Calculated properties

polar Pca2₁ phase of ZrO2 doped with N on 3.12% of anion sites and compensated by vacancies on 1.56% of O sites, (001) film, biaxial misfit strain +2%, Zr32O61N2 computational cell by r²SCAN+rVV10 -> volume per cation site 34.98 Å³, mean polar displacement of the anions from their fluorite sites 0.252 Å, mean in-plane stress (positive if tensile) 8.1 GPa
low quartz (silica), Ag substitutional on Si (AgSi), most favourable atomic arrangement for each defect charge by HSE06 hybrid DFT (remark: not checked against measurements) -> transition level above valence band (0/-1) 2.09 eV
MoO(OH)Br2(ad) → MoO2Br2(ad) + H(ad) on β-Mo2N(001) (Mo/N-terminated) by harmonic transition-state theory on RPBE//rev-vdW-DF2 -> log10 of the forward rate constant in s⁻¹ (200 °C) 4.0, log10 of the forward rate constant in s⁻¹ (300 °C) 5.5, log10 of the forward rate constant in s⁻¹ (400 °C) 6.6, log10 of the backward rate constant in s⁻¹ (300 °C, per site at unit coverages) -2.3
wurtzite aluminum nitride [P6_3mc], Na interstitial (Na_i), in the q = +1 charge state by DFT (PBEsol) -> distance from Na to N (the 3 nearest N) 2.09 Å, stretching force constant between Na and N (the 3 nearest N) 6.4 eV/Å², distance from Na to Al (the 3 nearest Al) 2.20 Å, stretching force constant between Na and Al (the 3 nearest Al) 7.7 eV/Å², distance from Na to N (the 4th to 6th nearest N) 2.30 Å, stretching force constant between Na and N (the 4th to 6th nearest N) 1.8 eV/Å²
vacancy-compensated Y-doped rocksalt Zn0.67Mg0.33O (Y on 8.33% and vacancies on 4.17% of all cation sites), 0 GPa, Zn26Mg16Y4O48 quasirandom supercell, single configuration by r2SCAN meta-GGA (remark: not checked against measurements) -> lattice constant a 4.308 Å
In-Ga-Zn oxide (amorphous, 4:2:3 metal atomic ratio), O atom (bonded to 2 In and 2 Zn; 3.38 Å from the defect) at interstitial H (charge -1; as H on metal; nearest metals In at 1.8 Å, In at 2.1 Å, Zn at 2.5 Å, Ga at 2.5 Å and Zn at 3.2 Å) by r2SCAN meta-GGA (remark: not checked against measurements; a learned potential made the glass; usually not the lowest form at this charge; without the cell's charged background, about 0.2 eV higher per unit of positive charge; with the core hole its sign may differ) -> initial-state O 1s binding-energy shift (relative to its element's mean in the defect-free film) 0.12 eV, initial-state O 1s binding-energy shift (relative to the same atom without the defect) -0.05 eV
the reaction SiH2Cl2* → SiHCl2* + H* on Si-terminated CoSi2(111) precovered with 6.3 CH2CHCH2 per nm², 1.12 nm² cell by RPBE//rev-vdW-DF2 (remark: the surface itself rearranges; the search may have missed a lower arrangement of the layer; the barrier may be too low, as DFT didn't follow the whole path; a lower path may have been missed) -> energy of the transition state relative to the gas-phase reactant 2.89 eV
H-passivated Si(110), reaction GeCl2(g) + H* → GeHCl2* (insertion in a surface bond) at a surface Si atom, in-plane supercell area 1.25 nm² by transition-state theory on ωB97M-V//r²SCAN+rVV10 (remark: not checked against measurements) -> log10 of the rate of crossing the barrier in s⁻¹ (from the gas at 1 Torr, per free site, 400 °C) -6.4, log10 of the rate of crossing the barrier in s⁻¹ (from the gas at 1 Torr, per free site, 600 °C) -4.6, log10 of the rate of crossing the barrier in s⁻¹ (from the gas at 1 Torr, per free site, 800 °C) -3.4, log10 of the rate of crossing the barrier in s⁻¹ (from the gas at 1 Torr, per free site, 1000 °C) -2.5, log10 of the rate constant of crossing the barrier in s⁻¹ (from the adsorbed state, 400 °C) 1.7, log10 of the rate constant of crossing the barrier in s⁻¹ (from the adsorbed state, 600 °C) 4.2
amorphous InGaZnO4 cooled from the melt at 3 K/ps, O atom (bonded to 3 Ga and 1 Zn; 2.46 Å from the defect) at an O vacancy holding one H (charge -1; as H on metal; the missing O was bonded to 1 Ga and 3 Zn; nearest metals Zn at 2.0 Å, Ga at 2.0 Å, In at 2.1 Å, Zn at 2.8 Å and Ga at 2.9 Å) by r2SCAN meta-GGA (remark: such values missed their lab check; a learned potential made the glass; metals trap two of the electrons, and in HSE06 such forms are almost never as stable as charge +1) -> quadrupole coupling C_Q of ¹⁷O -3.11 MHz, field-gradient asymmetry η 0.21
CH3CH2CHC* ⟶ CH3CHCHC* + H* dissociation on the mixed Ru/Si-terminated (110) facet of RuSi (CsCl type) by rev-vdW-DF2 -> C-H distance in the transition state (breaking bond) 1.85 Å, magnitude of the transition state's imaginary frequency (rigid slab) 22 cm-1, net Bader charge on the adsorbate in the transition state -1.21 e, zero-point correction to the forward barrier -0.12 eV
hydroxylated monoclinic ZrO2(-111), with 4.5 bridging OH per nm², reaction O-H* + Mo(NtBu)2(NMe2)2 → O-Mo(NtBu)(NHtBu)(NMe2)2* (Mo(NtBu)2(NMe2)2 = bis(tert-butylimido)bis(dimethylamido)molybdenum), 1.33 nm² cell, gas at 10 Pa by transition-state theory on r²SCAN+rVV10 (remark: this method missed its lab check on sticking probabilities; includes a rearrangement of the surface; the product can fall back, so it assumes a further step that takes 1 s; the product is barely a minimum) -> log10 of the net rate per site in s⁻¹, ignoring competing reactions (150 °C) -4.1, log10 of the net rate per site in s⁻¹, ignoring competing reactions (250 °C) -3.9, log10 of the net rate per site in s⁻¹, ignoring competing reactions (350 °C) -6.5, log10 of the net rate per site in s⁻¹, ignoring competing reactions (450 °C) -8.5
the reaction Al(CH3)3Cl* + RhCl2* → Al(CH3)2Cl* + Rh(CH3)Cl2* on Al/Rh-terminated RhAl(110) by harmonic transition-state theory on RPBE//rev-vdW-DF2 (remark: a pose with a barely broken bond is lower; the saddle is only one stage's, and another may be higher; DFT didn't follow the whole path) -> log10 of the forward rate constant in s⁻¹ (200 °C, per site at unit coverages) 9.6, log10 of the forward rate constant in s⁻¹ (300 °C, per site at unit coverages) 10.4, log10 of the forward rate constant in s⁻¹ (400 °C, per site at unit coverages) 10.9
dissociation of adsorbed CH3C to adsorbed CH3 and C on the Si termination of PtSi(011) (cell with b < a < c) by harmonic transition-state theory on r²SCAN+rVV10//rev-vdW-DF2 (remark: the same calculation in rev-vdW-DF2 missed its lab check on barriers) -> log10 of the backward rate constant in s⁻¹ (300 °C, per site at unit coverages) -9.4
rs-AlN with 25 cation% Mg and 12.5 cation% Ta, 0 GPa, Al30Mg12Ta6N48 quasirandom supercell, single configuration by DFT (PBEsol) (remark: the same calculation in r2SCAN+rVV10 missed its lab check) -> energy relative to the wurtzite phase 30.5 meV per formula unit
4H-silicon carbide [P6_3mc], B substitutional on Si complexed with a vacancy on the Si sublattice (BSi–VSi), both defect sites at hexagonal (h) Si positions, net magnetization 2 μB in charge state -1 and 3 μB in charge state -2, with charge state -1 in a metastable structure by HSE06 hybrid DFT (remark: may be a broken-symmetry spin state; the spin is unsure; the pair isn't bound at some charges) -> mass-weighted displacement ΔQ between the charge states (-1/-2) 0.65 amu^½ Å, largest displacement of an atom between the charge states (-1/-2) 0.07 Å
the gas-phase dissociative electron attachment e⁻ + NI2 → NI⁻ (as loosely held pieces) + I by ωB97M-V//ωB97X-D3(BJ) (remark: not checked against measurements) -> thermochemical threshold energy at 0 K -0.32 eV